Within HSE06, Ag3Cs3P2 [R-3m] is found to have a calculated direct gap E_g^dir of 2.12 eV.

SnTl2Cl6 [Fm-3m] was studied in r²SCAN, where its theoretical density equals 4.88 g/cm3 and its crystal binding energy relative to isolated atoms equals 2.94 eV/atom.

Within r2SCAN+U, spinel Fe2NiO4 is found to have a highest magnetic moment on any atom of 4.00 Bohr magnetons, a magnetic polarization J of 1.24 T and an energy gain of the FM state over the most stable alternative spin configuration of -59 meV per magnetic atom. In the lab, it shows an ordered moment of 4.86 μB (inverse spinel, for Fe, tetrahedral A site, neutron diffraction) and a saturation magnetisation of 0.34 T (spinel, 293 K).

InLuCs2Cl6 [R-3] was studied in r2SCAN+rVV10, where its formation energy from the elements equals -2.24 eV/atom.

NpLiCsSe2S [Cmcm] was studied in r²SCAN, where its theoretical density equals 5.36 g/cm3 and its crystal binding energy relative to isolated atoms equals 4.15 eV/atom.

Within r2SCAN+U, MnAgF3 [R-3c] is found to have a theoretical density of 5.40 g/cm3 and an energy above the convex hull of competing phases of 25 meV/atom.

GaPtLu [P-62m] was studied in r²SCAN, where its total magnetic moment per atom equals 0.00 μB/atom.

PdCoK2F6 [R-3] was studied in r2SCAN+U, where its total magnetic moment per atom equals 0.10 μB/atom.

calcite LuBO3 [R-3c] was studied in r²SCAN, where its elastic shear modulus equals 70 GPa and its Young's modulus E equals 184 GPa.

Within r²SCAN, CdCaSi2O6 [C2/c] is found to have an atomic volume of 12.2 A^3/atom.

CuNiO5S [C2/c] was studied in r2SCAN+U, where its calculated direct gap E_g^dir equals 1.47 eV.

Within r2SCAN+U, Mn7O8 [Fm-3m] is found to have a theoretical density of 5.01 g/cm3 and an energy above the convex hull of competing phases of 37 meV/atom.

Within r²SCAN, EuCa2SiO5 [P4mm] is found to have a formation energy from the elements of -3.11 eV/atom.

Within HSE06, M-TaDyO4 (remark: 4f moments left out) is found to have a total magnetic moment per atom of 0.00 μB/atom.

Within optB86b-vdW, BiHg3O4I [R3] is found to have a total magnetic moment per atom of 0.00 μB/atom.

Within r²SCAN, Zn2EuBaSi2 [P-3m1] (remark: the magnetic order is undecided) is found to have a highest magnetic moment on any atom of 6.78 Bohr magnetons, a magnetic polarization J of 0.00 T, a magnitude of the spin polarization at the Fermi level of 0.0 % and an energy gain of the FM state over the most stable alternative spin configuration of -2 meV per magnetic atom.